Within AM05, LiCa2AgP2 (P-6m2) (remark: without LO-TO splitting) is found to have a top zone-centre optical mode of 448 cm^-1.

Within PET-OMat-S (machine-learned potential), orthorhombic Ga2InSb3N6 (Amm2, orthorhombic) (remark: without LO-TO splitting) is found to have a top zone-centre optical mode of 669 cm^-1.

Within PET-MAD-S 1.6+D3(BJ) (machine-learned potential), rhombohedral Hg2CdMgS4 (R3m, rhombohedral) (remark: without LO-TO splitting) is found to have a top zone-centre optical mode of 366 cm^-1.

Within PBEsol, tetragonal Nb4TiC4 (I4/m, tetragonal) (remark: without LO-TO splitting) is found to have a top zone-centre optical mode of 725 cm^-1.

Au2CdSiS2Se2 (Fmm2) was studied in MACE-MPA-0 (machine-learned potential) (remark: without LO-TO splitting), where its top zone-centre optical mode equals 415 cm^-1.

Within PET-OMAD-S (machine-learned potential), tetragonal Al5NbTa2 (I4/mmm, tetragonal) (remark: without LO-TO splitting) is found to have a top zone-centre optical mode of 322 cm^-1.

Pt3Mg (I4/mmm) was studied in EAM (force field) (remark: without LO-TO splitting), where its top zone-centre optical mode equals 387 cm^-1.

tetragonal CoMoTiHf (P4mm, tetragonal) was studied in PET-OMat-S (machine-learned potential) (remark: without LO-TO splitting), where its top zone-centre optical mode equals 267 cm^-1.

Within EAM (force field), monoclinic PdTa5 (C2/m, monoclinic) (remark: without LO-TO splitting) is found to have a top zone-centre optical mode of 171 cm^-1.

tetragonal ZnMg2O3 (I4/mmm, tetragonal) (-1% (100) biaxial strain) was studied in PBEsol (remark: without LO-TO splitting), where its top zone-centre optical mode equals 570 cm^-1.

monoclinic ordered GaP0.5As0.5 (Cm, monoclinic) (+3% biaxial strain in (010), no Poisson relaxation) was studied in r2SCAN (remark: without LO-TO splitting), where its top zone-centre optical mode equals 338 cm^-1.

Within PET-MAD-S 1.6+D3(BJ) (machine-learned potential), triclinic C12H4I4O2S4 (P-1, triclinic) (at 1.5 GPa) (remark: without LO-TO splitting) is found to have a top zone-centre optical mode of 3201 cm^-1.